DFT results

Crystal, Space group, Case, Theory, Remark, Result
GaIrCa2O6, #12, -, PBEsol, -, reflectivity at 589 nm 22.52 %; 589 nm refractive index 2.294; 589 nm extinction coefficient 0.996; 193 nm refractive index 2.083; 193 nm extinction coefficient 1.070
LiIrSn2, Cmcm, -, r²SCAN, -, reflectivity at 589 nm 49.60 %; 589 nm refractive index 2.296; 589 nm extinction coefficient 2.713; 193 nm refractive index 1.593; 193 nm extinction coefficient 2.026
NiCoVSi3, #160, +1.5% uniaxial deformation along [1-100], PBEsol, "doubtful: differences from other cells or methods may come from unequal k-meshes, smearings or other settings", reflectivity at 589 nm 51.82 %; 589 nm refractive index 4.599; 589 nm extinction coefficient 2.613
GeSnTe2, #123, "[001], [110] shear strain component = +4.5%", revTPSS, -, reflectivity at 589 nm 73.46 %; 589 nm refractive index 3.500; 589 nm extinction coefficient 5.702; 193 nm refractive index 1.383; 193 nm extinction coefficient 2.269
InAlNSb, P3m1, -, r²SCAN, -, reflectivity at 589 nm 21.68 %; 589 nm refractive index 2.724; 589 nm extinction coefficient 0.212; 193 nm refractive index 1.911; 193 nm extinction coefficient 2.173
FeTa4P, #124, -1.2% (001) biaxial strain, r²SCAN, -, reflectivity at 589 nm 53.62 %; 589 nm refractive index 4.223; 589 nm extinction coefficient 3.024; 193 nm refractive index 1.901; 193 nm extinction coefficient 2.345
Nb4O5, P42/nmc, +1.2% biaxial strain in the (100) plane, PBEsol, -, reflectivity at 589 nm 45.05 %; 589 nm refractive index 4.316; 589 nm extinction coefficient 1.777; 193 nm refractive index 1.989; 193 nm extinction coefficient 1.272
Mn3NbTi2, #123, "-2.25% [001] uniaxial strain, lateral dimensions fixed", PBEsol, -, reflectivity at 589 nm 62.16 %; 589 nm refractive index 4.793; 589 nm extinction coefficient 4.136; 193 nm refractive index 0.748; 193 nm extinction coefficient 2.721
CoRuSr2O6, #12, -, MVS, -, reflectivity at 589 nm 31.28 %; 589 nm refractive index 1.749; 589 nm extinction coefficient 1.620; 193 nm refractive index 1.246; 193 nm extinction coefficient 0.920
Ga3Al3N5P, Pmm2, -1.5% uniaxial strain along [010], r2SCAN-L, -, reflectivity at 589 nm 18.35 %; 589 nm refractive index 2.496; 589 nm extinction coefficient 0.077; 193 nm refractive index 2.549; 193 nm extinction coefficient 1.911
GaNiPdPt, #47, -, r²SCAN, -, reflectivity at 589 nm 66.32 %; 589 nm refractive index 3.181; 589 nm extinction coefficient 4.506; 193 nm extinction coefficient 1.796
CdZn5, Cmmm, -, r²SCAN, -, reflectivity at 589 nm 93.89 %; 589 nm refractive index 0.488; 589 nm extinction coefficient 5.450; 193 nm refractive index 0.157; 193 nm extinction coefficient 1.855
CrMn3Ni2, Amm2, -, r²SCAN, -, reflectivity at 589 nm 71.80 %; 589 nm refractive index 3.919; 193 nm refractive index 0.883
InVHf2, #123, +1% (001) biaxial strain, N12, -, reflectivity at 589 nm 53.90 %; 589 nm refractive index 4.639; 589 nm extinction coefficient 2.908; 193 nm refractive index 1.119; 193 nm extinction coefficient 2.027
Ba4WSnO8, P4/mmm, -, PBEsol, -, reflectivity at 589 nm 8.603 %; 589 nm refractive index 1.818; 589 nm extinction coefficient 0.123; 193 nm refractive index 2.314; 193 nm extinction coefficient 0.833
cerium(III) oxyfluoride, #129, -, PBEsol, -, reflectivity at 589 nm 8.803 %; 589 nm refractive index 1.382; 589 nm extinction coefficient 0.623; 193 nm refractive index 2.148; 193 nm extinction coefficient 0.187